{"formula": "1T-platinum(IV) sulfide", "sg": "No. 164", "case": "electrons as charge carriers", "xc": "HSE06 + spin-orbit coupling", "600 K Seebeck coefficient when doped to 1e+18 carriers per cubic centimeter [μV K⁻¹]": -689, "600 K Seebeck coefficient when doped to 1e+19 carriers per cubic centimeter [μV K⁻¹]": -492, "600 K Seebeck coefficient when doped to 1e+20 carriers per cubic centimeter [μV K⁻¹]": -304, "600 K Seebeck coefficient when doped to 1e+21 carriers per cubic centimeter [μV K⁻¹]": -155}
{"formula": "hexagonal GST124", "sg": "No. 166", "case": "electrons as charge carriers", "xc": "HSE06 + spin-orbit coupling", "600 K Seebeck coefficient when doped to 1e+18 carriers per cubic centimeter [μV K⁻¹]": -98, "600 K Seebeck coefficient when doped to 1e+19 carriers per cubic centimeter [μV K⁻¹]": -254, "600 K Seebeck coefficient when doped to 1e+20 carriers per cubic centimeter [μV K⁻¹]": -132, "600 K Seebeck coefficient when doped to 1e+21 carriers per cubic centimeter [μV K⁻¹]": -107}
{"formula": "Ag₂SiTe₂Se", "sg": "No. 36", "case": "hole carriers", "xc": "r2SCAN + spin-orbit coupling", "remark": "The undoped crystal's own electrons and holes change the coefficient by 10 μV/K or more up to 10¹⁸ per cm³ at 600 K and up to 10¹⁹ at 900 K, and the second set's often at heavier doping and lower temperature too. Those values hang on the gap, and on giving electrons and holes the same relaxation time. r2SCAN usually makes a gap too narrow. HSE06 gives these bands a gap of 1.03 eV", "600 K Seebeck coefficient when doped to 1e+18 carriers per cubic centimeter [μV K⁻¹]": 576, "600 K Seebeck coefficient when doped to 1e+19 carriers per cubic centimeter [μV K⁻¹]": 398, "600 K Seebeck coefficient when doped to 1e+20 carriers per cubic centimeter [μV K⁻¹]": 211, "600 K Seebeck coefficient when doped to 1e+21 carriers per cubic centimeter [μV K⁻¹]": 86}
{"formula": "double perovskite Sr₂InTaO₆", "case": "hole carriers", "xc": "r2SCAN + spin-orbit coupling", "600 K Seebeck coefficient when doped to 1e+18 carriers per cubic centimeter [μV K⁻¹]": 831, "600 K Seebeck coefficient when doped to 1e+19 carriers per cubic centimeter [μV K⁻¹]": 632, "600 K Seebeck coefficient when doped to 1e+20 carriers per cubic centimeter [μV K⁻¹]": 434, "600 K Seebeck coefficient when doped to 1e+21 carriers per cubic centimeter [μV K⁻¹]": 239}
{"formula": "Rb₆AlSb₃", "sg": "No. 11", "case": "electrons as charge carriers", "xc": "r2SCAN + spin-orbit coupling", "remark": "The undoped crystal's own electrons and holes change the coefficient by 10 μV/K or more up to 10¹⁸ per cm³ at 900 K, and the second set's often at heavier doping and lower temperature too. Those values hang on the gap, and on giving electrons and holes the same relaxation time. r2SCAN usually makes a gap too narrow. HSE06 gives these bands a gap of 0.89 eV", "600 K Seebeck coefficient when doped to 1e+18 carriers per cubic centimeter [μV K⁻¹]": -426, "600 K Seebeck coefficient when doped to 1e+19 carriers per cubic centimeter [μV K⁻¹]": -240, "600 K Seebeck coefficient when doped to 1e+20 carriers per cubic centimeter [μV K⁻¹]": -118, "600 K Seebeck coefficient when doped to 1e+21 carriers per cubic centimeter [μV K⁻¹]": -39}
{"formula": "Ga2S3", "sg": "Cm", "case": "electrons", "xc": "r2SCAN + spin-orbit coupling", "600 K Seebeck coefficient when doped to 1e+18 carriers per cubic centimeter [μV K⁻¹]": -555, "600 K Seebeck coefficient when doped to 1e+19 carriers per cubic centimeter [μV K⁻¹]": -362, "600 K Seebeck coefficient when doped to 1e+20 carriers per cubic centimeter [μV K⁻¹]": -196, "600 K Seebeck coefficient when doped to 1e+21 carriers per cubic centimeter [μV K⁻¹]": -72}
{"formula": "Cu2GaAlS4", "sg": "I-4", "case": "electrons", "xc": "r2SCAN + spin-orbit coupling", "600 K Seebeck coefficient when doped to 1e+18 carriers per cubic centimeter [μV K⁻¹]": -398, "600 K Seebeck coefficient when doped to 1e+19 carriers per cubic centimeter [μV K⁻¹]": -210, "600 K Seebeck coefficient when doped to 1e+20 carriers per cubic centimeter [μV K⁻¹]": -82}
{"formula": "RhAsS", "sg": "No. 29", "case": "hole carriers", "xc": "r2SCAN + spin-orbit coupling", "remark": "The undoped crystal's own electrons and holes change the coefficient by 10 μV/K or more up to 10¹⁸ per cm³ at 900 K, and the second set's often at heavier doping and lower temperature too. Those values hang on the gap, and on giving electrons and holes the same relaxation time. r2SCAN usually makes a gap too narrow. HSE06 gives these bands a gap of 1.83 eV", "600 K Seebeck coefficient when doped to 1e+18 carriers per cubic centimeter [μV K⁻¹]": 711, "600 K Seebeck coefficient when doped to 1e+19 carriers per cubic centimeter [μV K⁻¹]": 513, "600 K Seebeck coefficient when doped to 1e+20 carriers per cubic centimeter [μV K⁻¹]": 318, "600 K Seebeck coefficient when doped to 1e+21 carriers per cubic centimeter [μV K⁻¹]": 144}
{"formula": "KTiPSe₅", "sg": "No. 12", "case": "electrons as charge carriers", "xc": "r2SCAN + spin-orbit coupling", "remark": "The undoped crystal's own electrons and holes change the coefficient by 10 μV/K or more up to 10¹⁹ per cm³ at 900 K, and the second set's often at heavier doping and lower temperature too. Those values hang on the gap, and on giving electrons and holes the same relaxation time. r2SCAN usually makes a gap too narrow. HSE06 gives these bands a gap of 1.63 eV", "600 K Seebeck coefficient when doped to 1e+18 carriers per cubic centimeter [μV K⁻¹]": -676, "600 K Seebeck coefficient when doped to 1e+19 carriers per cubic centimeter [μV K⁻¹]": -478, "600 K Seebeck coefficient when doped to 1e+20 carriers per cubic centimeter [μV K⁻¹]": -279, "600 K Seebeck coefficient when doped to 1e+21 carriers per cubic centimeter [μV K⁻¹]": -74}
{"formula": "La₂O₂(O₂)", "sg": "No. 12", "case": "electrons as charge carriers", "xc": "HSE06 + spin-orbit coupling", "600 K Seebeck coefficient when doped to 1e+18 carriers per cubic centimeter [μV K⁻¹]": -623, "600 K Seebeck coefficient when doped to 1e+19 carriers per cubic centimeter [μV K⁻¹]": -425, "600 K Seebeck coefficient when doped to 1e+20 carriers per cubic centimeter [μV K⁻¹]": -235, "600 K Seebeck coefficient when doped to 1e+21 carriers per cubic centimeter [μV K⁻¹]": -92}
{"formula": "LaTa₃O₉", "sg": "No. 11", "case": "electrons as charge carriers", "xc": "r2SCAN + spin-orbit coupling", "600 K Seebeck coefficient when doped to 1e+18 carriers per cubic centimeter [μV K⁻¹]": -644, "600 K Seebeck coefficient when doped to 1e+19 carriers per cubic centimeter [μV K⁻¹]": -447, "600 K Seebeck coefficient when doped to 1e+20 carriers per cubic centimeter [μV K⁻¹]": -258, "600 K Seebeck coefficient when doped to 1e+21 carriers per cubic centimeter [μV K⁻¹]": -99}
{"formula": "SrTe₂F₁₀", "sg": "No. 15", "case": "electrons as charge carriers", "xc": "r2SCAN + spin-orbit coupling", "600 K Seebeck coefficient when doped to 1e+18 carriers per cubic centimeter [μV K⁻¹]": -674, "600 K Seebeck coefficient when doped to 1e+19 carriers per cubic centimeter [μV K⁻¹]": -476, "600 K Seebeck coefficient when doped to 1e+20 carriers per cubic centimeter [μV K⁻¹]": -279, "600 K Seebeck coefficient when doped to 1e+21 carriers per cubic centimeter [μV K⁻¹]": -95}
{"formula": "LaP7", "sg": "P21/c", "case": "holes", "xc": "HSE06 + spin-orbit coupling", "600 K Seebeck coefficient when doped to 1e+18 carriers per cubic centimeter [μV K⁻¹]": 703, "600 K Seebeck coefficient when doped to 1e+19 carriers per cubic centimeter [μV K⁻¹]": 505, "600 K Seebeck coefficient when doped to 1e+20 carriers per cubic centimeter [μV K⁻¹]": 308, "600 K Seebeck coefficient when doped to 1e+21 carriers per cubic centimeter [μV K⁻¹]": 120}
{"formula": "topaz-type Al₂GeO₄F₂", "case": "electrons as charge carriers", "xc": "HSE06 + spin-orbit coupling", "600 K Seebeck coefficient when doped to 1e+18 carriers per cubic centimeter [μV K⁻¹]": -479, "600 K Seebeck coefficient when doped to 1e+19 carriers per cubic centimeter [μV K⁻¹]": -284, "600 K Seebeck coefficient when doped to 1e+20 carriers per cubic centimeter [μV K⁻¹]": -114}
{"formula": "PbZrO₄", "sg": "No. 88", "case": "hole carriers", "xc": "r2SCAN + spin-orbit coupling", "600 K Seebeck coefficient when doped to 1e+18 carriers per cubic centimeter [μV K⁻¹]": 812, "600 K Seebeck coefficient when doped to 1e+19 carriers per cubic centimeter [μV K⁻¹]": 614, "600 K Seebeck coefficient when doped to 1e+20 carriers per cubic centimeter [μV K⁻¹]": 418, "600 K Seebeck coefficient when doped to 1e+21 carriers per cubic centimeter [μV K⁻¹]": 239}
{"formula": "Hf2Se3S3", "sg": "Pm", "case": "electrons", "xc": "r2SCAN + spin-orbit coupling", "remark": "The undoped crystal's own electrons and holes change the coefficient by 10 μV/K or more up to 10¹⁹ per cm³ at 900 K, and the second set's often at heavier doping and lower temperature too. Those values hang on the gap, and on giving electrons and holes the same relaxation time. r2SCAN usually makes a gap too narrow. HSE06 gives these bands a gap of 1.21 eV", "600 K Seebeck coefficient when doped to 1e+18 carriers per cubic centimeter [μV K⁻¹]": -663, "600 K Seebeck coefficient when doped to 1e+19 carriers per cubic centimeter [μV K⁻¹]": -475, "600 K Seebeck coefficient when doped to 1e+20 carriers per cubic centimeter [μV K⁻¹]": -280, "600 K Seebeck coefficient when doped to 1e+21 carriers per cubic centimeter [μV K⁻¹]": -99}
{"formula": "NbSbF10", "sg": "P-1", "case": "electrons", "xc": "r2SCAN + spin-orbit coupling", "remark": "The electrons are so heavy that they may hop rather than move in bands, which the calculation assumes", "600 K Seebeck coefficient when doped to 1e+18 carriers per cubic centimeter [μV K⁻¹]": -794, "600 K Seebeck coefficient when doped to 1e+19 carriers per cubic centimeter [μV K⁻¹]": -596, "600 K Seebeck coefficient when doped to 1e+20 carriers per cubic centimeter [μV K⁻¹]": -397, "600 K Seebeck coefficient when doped to 1e+21 carriers per cubic centimeter [μV K⁻¹]": -192}
{"formula": "Rh3InSnSe2", "sg": "R-3m", "case": "holes", "xc": "HSE06 + spin-orbit coupling", "600 K Seebeck coefficient when doped to 1e+18 carriers per cubic centimeter [μV K⁻¹]": -25, "600 K Seebeck coefficient when doped to 1e+19 carriers per cubic centimeter [μV K⁻¹]": -25, "600 K Seebeck coefficient when doped to 1e+20 carriers per cubic centimeter [μV K⁻¹]": -20, "600 K Seebeck coefficient when doped to 1e+21 carriers per cubic centimeter [μV K⁻¹]": 36}
{"formula": "layered perovskite RbLaNb₂O₇", "sg": "No. 74", "case": "electrons as charge carriers", "xc": "HSE06 + spin-orbit coupling", "600 K Seebeck coefficient when doped to 1e+18 carriers per cubic centimeter [μV K⁻¹]": -604, "600 K Seebeck coefficient when doped to 1e+19 carriers per cubic centimeter [μV K⁻¹]": -406, "600 K Seebeck coefficient when doped to 1e+20 carriers per cubic centimeter [μV K⁻¹]": -209, "600 K Seebeck coefficient when doped to 1e+21 carriers per cubic centimeter [μV K⁻¹]": -43}
{"formula": "CuInTiS₄", "sg": "No. 74", "case": "electrons as charge carriers", "xc": "HSE06 + spin-orbit coupling", "600 K Seebeck coefficient when doped to 1e+18 carriers per cubic centimeter [μV K⁻¹]": -483, "600 K Seebeck coefficient when doped to 1e+19 carriers per cubic centimeter [μV K⁻¹]": -325, "600 K Seebeck coefficient when doped to 1e+20 carriers per cubic centimeter [μV K⁻¹]": -164, "600 K Seebeck coefficient when doped to 1e+21 carriers per cubic centimeter [μV K⁻¹]": -58}
{"formula": "CdGeN₂ (cadmium germanium nitride)", "sg": "No. 122", "case": "hole carriers", "xc": "HSE06 + spin-orbit coupling", "600 K Seebeck coefficient when doped to 1e+18 carriers per cubic centimeter [μV K⁻¹]": 793, "600 K Seebeck coefficient when doped to 1e+19 carriers per cubic centimeter [μV K⁻¹]": 595, "600 K Seebeck coefficient when doped to 1e+20 carriers per cubic centimeter [μV K⁻¹]": 399, "600 K Seebeck coefficient when doped to 1e+21 carriers per cubic centimeter [μV K⁻¹]": 214}
{"formula": "scheelite-type yttrium orthovanadate", "case": "electrons as charge carriers", "xc": "HSE06 + spin-orbit coupling", "600 K Seebeck coefficient when doped to 1e+18 carriers per cubic centimeter [μV K⁻¹]": -820, "600 K Seebeck coefficient when doped to 1e+19 carriers per cubic centimeter [μV K⁻¹]": -621, "600 K Seebeck coefficient when doped to 1e+20 carriers per cubic centimeter [μV K⁻¹]": -423, "600 K Seebeck coefficient when doped to 1e+21 carriers per cubic centimeter [μV K⁻¹]": -230}
{"formula": "Cu3NbSeS3", "sg": "R3m", "case": "electrons", "xc": "HSE06 + spin-orbit coupling", "600 K Seebeck coefficient when doped to 1e+18 carriers per cubic centimeter [μV K⁻¹]": -700, "600 K Seebeck coefficient when doped to 1e+19 carriers per cubic centimeter [μV K⁻¹]": -502, "600 K Seebeck coefficient when doped to 1e+20 carriers per cubic centimeter [μV K⁻¹]": -306, "600 K Seebeck coefficient when doped to 1e+21 carriers per cubic centimeter [μV K⁻¹]": -125}
{"formula": "Sr3CrN3", "sg": "P63/m", "case": "electrons", "xc": "r2SCAN + spin-orbit coupling", "remark": "The undoped crystal's own electrons and holes change the coefficient by 10 μV/K or more up to 10²⁰ per cm³ at 300 K, up to 10²¹ at 600 K and up to 10²¹ at 900 K, and the second set's often at heavier doping and lower temperature too. Those values, of which some even have their sign reversed, hang on the overlap, and on giving electrons and holes the same relaxation time. r2SCAN can close a real gap. HSE06 gives these bands no gap", "600 K Seebeck coefficient when doped to 1e+18 carriers per cubic centimeter [μV K⁻¹]": -7, "600 K Seebeck coefficient when doped to 1e+19 carriers per cubic centimeter [μV K⁻¹]": -7, "600 K Seebeck coefficient when doped to 1e+20 carriers per cubic centimeter [μV K⁻¹]": -6, "600 K Seebeck coefficient when doped to 1e+21 carriers per cubic centimeter [μV K⁻¹]": 7}
{"formula": "TiGeTe₄", "sg": "No. 36", "case": "hole carriers", "xc": "r2SCAN + spin-orbit coupling", "remark": "The undoped crystal's own electrons and holes change the coefficient by 10 μV/K or more up to 10¹⁸ per cm³ at 300 K, up to 10¹⁹ at 600 K and up to 10²⁰ at 900 K, and the second set's often at heavier doping and lower temperature too. Those values hang on the gap, and on giving electrons and holes the same relaxation time. r2SCAN usually makes a gap too narrow. HSE06 gives these bands a gap of 0.61 eV", "600 K Seebeck coefficient when doped to 1e+18 carriers per cubic centimeter [μV K⁻¹]": 45, "600 K Seebeck coefficient when doped to 1e+19 carriers per cubic centimeter [μV K⁻¹]": 200, "600 K Seebeck coefficient when doped to 1e+20 carriers per cubic centimeter [μV K⁻¹]": 194, "600 K Seebeck coefficient when doped to 1e+21 carriers per cubic centimeter [μV K⁻¹]": 73}
{"formula": "TlVO₂(SO₄)·3H₂O", "sg": "No. 4", "case": "hole carriers", "xc": "HSE06 + spin-orbit coupling", "remark": "The holes are so heavy that they may hop rather than move in bands, which the calculation assumes", "600 K Seebeck coefficient when doped to 1e+18 carriers per cubic centimeter [μV K⁻¹]": 802, "600 K Seebeck coefficient when doped to 1e+19 carriers per cubic centimeter [μV K⁻¹]": 604, "600 K Seebeck coefficient when doped to 1e+20 carriers per cubic centimeter [μV K⁻¹]": 405, "600 K Seebeck coefficient when doped to 1e+21 carriers per cubic centimeter [μV K⁻¹]": 202}
{"formula": "SmCuSn", "sg": "No. 186", "case": "hole carriers", "xc": "HSE06", "600 K Seebeck coefficient when doped to 1e+18 carriers per cubic centimeter [μV K⁻¹]": -22, "600 K Seebeck coefficient when doped to 1e+19 carriers per cubic centimeter [μV K⁻¹]": -22, "600 K Seebeck coefficient when doped to 1e+20 carriers per cubic centimeter [μV K⁻¹]": -20, "600 K Seebeck coefficient when doped to 1e+21 carriers per cubic centimeter [μV K⁻¹]": 8}
{"formula": "BiP3O9", "sg": "C2221", "case": "holes", "xc": "HSE06 + spin-orbit coupling", "600 K Seebeck coefficient when doped to 1e+18 carriers per cubic centimeter [μV K⁻¹]": 781, "600 K Seebeck coefficient when doped to 1e+19 carriers per cubic centimeter [μV K⁻¹]": 583, "600 K Seebeck coefficient when doped to 1e+20 carriers per cubic centimeter [μV K⁻¹]": 384, "600 K Seebeck coefficient when doped to 1e+21 carriers per cubic centimeter [μV K⁻¹]": 186}
{"formula": "La₂O₃ (lanthana)", "sg": "No. 167", "case": "electrons as charge carriers", "xc": "r2SCAN + spin-orbit coupling", "600 K Seebeck coefficient when doped to 1e+18 carriers per cubic centimeter [μV K⁻¹]": -542, "600 K Seebeck coefficient when doped to 1e+19 carriers per cubic centimeter [μV K⁻¹]": -346, "600 K Seebeck coefficient when doped to 1e+20 carriers per cubic centimeter [μV K⁻¹]": -171, "600 K Seebeck coefficient when doped to 1e+21 carriers per cubic centimeter [μV K⁻¹]": -94}
{"formula": "AgRhSe₂", "sg": "No. 166", "case": "hole carriers", "xc": "r2SCAN + spin-orbit coupling", "remark": "The undoped crystal's own electrons and holes change the coefficient by 10 μV/K or more up to 10¹⁸ per cm³ at 300 K, up to 10²⁰ at 600 K and up to 10²⁰ at 900 K, and the second set's often at heavier doping and lower temperature too. Those values, of which some even have their sign reversed, hang on the gap, and on giving electrons and holes the same relaxation time. r2SCAN usually makes a gap too narrow. HSE06 gives these bands a gap of 0.70 eV", "600 K Seebeck coefficient when doped to 1e+18 carriers per cubic centimeter [μV K⁻¹]": -280, "600 K Seebeck coefficient when doped to 1e+19 carriers per cubic centimeter [μV K⁻¹]": -99, "600 K Seebeck coefficient when doped to 1e+20 carriers per cubic centimeter [μV K⁻¹]": 285, "600 K Seebeck coefficient when doped to 1e+21 carriers per cubic centimeter [μV K⁻¹]": 126}
{"formula": "Ca₂Al(SO₄)₂ClF₂·4H₂O", "sg": "No. 87", "case": "electrons as charge carriers", "xc": "HSE06 + spin-orbit coupling", "600 K Seebeck coefficient when doped to 1e+18 carriers per cubic centimeter [μV K⁻¹]": -496, "600 K Seebeck coefficient when doped to 1e+19 carriers per cubic centimeter [μV K⁻¹]": -300, "600 K Seebeck coefficient when doped to 1e+20 carriers per cubic centimeter [μV K⁻¹]": -126}
{"formula": "ZnTaO₃F", "sg": "No. 2", "case": "hole carriers", "xc": "r2SCAN + spin-orbit coupling", "600 K Seebeck coefficient when doped to 1e+18 carriers per cubic centimeter [μV K⁻¹]": 786, "600 K Seebeck coefficient when doped to 1e+19 carriers per cubic centimeter [μV K⁻¹]": 587, "600 K Seebeck coefficient when doped to 1e+20 carriers per cubic centimeter [μV K⁻¹]": 390, "600 K Seebeck coefficient when doped to 1e+21 carriers per cubic centimeter [μV K⁻¹]": 199}